First-principles data

Gd2Au2In in P4/mbm | PET-OMat-S (machine-learned potential) | V/N: 24.7 Å^3/atom
PtBaO3 in No. 194 | DFT-HSE06 | V/N: 15.3 Å^3/atom
SnTa2 in No. 139 | RPA@r2SCAN | formation energy: -0.10 eV per atom
Al3Ga4P4As3 in No. 44 | TASK | computed band gap: 2.01 eV
C2H10BN in No. 14, at 1.5 GPa | r2SCAN+rVV10 | computed minimum direct band gap: 6.993 eV
CsCl-type CoSi in No. 221, -4.5% biaxial strain in the (001) plane | WC | density of states N(E) averaged over approximately E_F ± 0.2 eV: 0.573 states/eV per atom | Fermi velocity averaged over the Fermi surface: 3.717 10⁵ m/s | spin polarisation in the vicinity of the Fermi level: 22.70 % | maximum spin magnetic moment on a single atom: 0.374 Bohr magnetons | mean in-plane normal stress in the tension-positive convention: -1.351 GPa
Pd2PTe3 in No. 164, on the lattice of Pd2AsTe3 | rev-vdW-DF2 | computed band gap: 0.00 eV
SnCu6 in No. 166, +1.5% biaxial strain in the (10-10) plane | GFN1-xTB (tight binding) | ΔE vs. the undeformed cell: 1.392 meV atom⁻¹ | mean in-plane normal stress in the tension-positive convention: 1.014 GPa
ordered Hf0.5Zr0.5SiO4 in No. 111 | DSH | strong-absorption onset (α = 10 μm⁻¹): 7.101 eV | reflectance R at λ = 589 nm: 10.74 % | n at 589 nm: 1.975 | imaginary part of the refractive index at 589 nm: 0.000 | n at 193 nm: 2.276 | imaginary part of the refractive index at 193 nm: 0.124
Zn2AgMgSe4 in No. 1 | DFT-PBEsol | formation energy: -0.57 eV per atom
SnPdSe4 in No. 12, started as C2/m | SCAN+rVV10 | V/N: 23.4 Å^3/atom
Al5InNAs5 in No. 25 | DFT-r2SCAN | electron effective mass: 0.20 m_0
Cr3WNb4N4 in No. 38, +1% uniaxial strain along [100] | MACE-MPA-0 (machine-learned potential) | ΔE vs. the undeformed cell: 1.056 meV atom⁻¹ | axial stress under uniaxial loading (tensile positive): 2.935 GPa
SnGd4PTe2 in No. 74, C2/m order with 46% unlike pairs | DFT-r2SCAN | density of states N(E) averaged over approximately E_F ± 0.4 eV: 0.335 states/eV per atom | spin polarisation in the vicinity of the Fermi level: 8.97 % | maximum spin magnetic moment on a single atom: 7.096 Bohr magnetons | total energy minus that of the P2/m configuration in which 46% of pairs are unlike: 0.535 meV atom⁻¹
BiCsSSe in No. 160, +1.6% biaxial strain in the (0001) plane | TASK | m_h* (harmonic average over directions): 1.142 m_0
Ba4SiF4 in No. 12 | DFT (LDA) | density of states N(E) averaged over approximately E_F ± 0.2 eV: 0.220 states/eV per atom